diffusion Monte Carlo on cohesion (with LDA's fixed nodes, against r2SCAN+rVV10) run on CdI2-type SiS₂ finished: correction by diffusion Monte Carlo to the cohesive energy = -0.22 eV per atom
diffusion Monte Carlo on cohesion (with LDA's fixed nodes, against r2SCAN) run on Al₂SiSe (I4̄2d, No. 122) finished: correction by diffusion Monte Carlo to the cohesive energy = -0.01 eV per atom
diffusion Monte Carlo on cohesion (with LDA's fixed nodes, against r2SCAN+rVV10) run on Sc2Zr4O8Se2S (P3m1) finished: correction by diffusion Monte Carlo to the cohesive energy = -0.08 eV per atom
diffusion Monte Carlo on cohesion (with LDA's fixed nodes, against r2SCAN+rVV10) run on Sb₂B₃N₃Te₂Br₂ (P321, No. 150) finished: correction by diffusion Monte Carlo to the cohesive energy = -0.12 eV per atom
diffusion Monte Carlo on cohesion (with LDA's fixed nodes, against r2SCAN+rVV10) run on Sb₅B₂₂N₂₂H₂Br₇F₂ (P1, No. 1) finished: correction by diffusion Monte Carlo to the cohesive energy = -0.09 eV per atom
diffusion Monte Carlo on cohesion (with LDA's fixed nodes, against r2SCAN+rVV10) run on C₉S (C2/m, No. 12) finished: correction by diffusion Monte Carlo to the cohesive energy = -0.09 eV per atom
diffusion Monte Carlo on cohesion (with LDA's fixed nodes, against r2SCAN) run on NaBrO₃ (R3c, No. 161) finished: correction by diffusion Monte Carlo to the cohesive energy = -0.14 eV per atom
diffusion Monte Carlo on cohesion (with LDA's fixed nodes, against r2SCAN) run on Zr₃SiO₈ (I4̄2m, No. 121) finished: correction by diffusion Monte Carlo to the cohesive energy = 0.08 eV per atom
diffusion Monte Carlo on cohesion (with LDA's fixed nodes, against r2SCAN) run on B1 LiBr finished: correction by diffusion Monte Carlo to the cohesive energy = 0.14 eV per atom
diffusion Monte Carlo on cohesion (with LDA's fixed nodes, against r2SCAN) run on Si2B11P (Cm) finished: correction by diffusion Monte Carlo to the cohesive energy = -0.12 eV per atom
diffusion Monte Carlo on cohesion (with LDA's fixed nodes, against r2SCAN) run on BeB₁₂N₂ (R3̄m, No. 166) finished: correction by diffusion Monte Carlo to the cohesive energy = -0.16 eV per atom
diffusion Monte Carlo on cohesion (with LDA's fixed nodes, against r2SCAN) run on CaMg(PO4)F (C2/c) finished: correction by diffusion Monte Carlo to the cohesive energy = -0.07 eV per atom
diffusion Monte Carlo on cohesion (with LDA's fixed nodes, against r2SCAN) run on YSc(BO₃)₂ (R3̄, No. 148) finished: correction by diffusion Monte Carlo to the cohesive energy = -0.02 eV per atom
diffusion Monte Carlo on cohesion (with LDA's fixed nodes, against r2SCAN) run on cristobalite-type BAsO₄ (I4̄, No. 82) finished: correction by diffusion Monte Carlo to the cohesive energy = 0.05 eV per atom
diffusion Monte Carlo on cohesion (with LDA's fixed nodes, against r2SCAN) run on palmierite-type Sr₃(PO₄)₂ finished: correction by diffusion Monte Carlo to the cohesive energy = -0.01 eV per atom
diffusion Monte Carlo on cohesion (with LDA's fixed nodes, against r2SCAN+rVV10) run on Ca₂C₃ (C2/m, No. 12) finished: correction by diffusion Monte Carlo to the cohesive energy = -0.33 eV per atom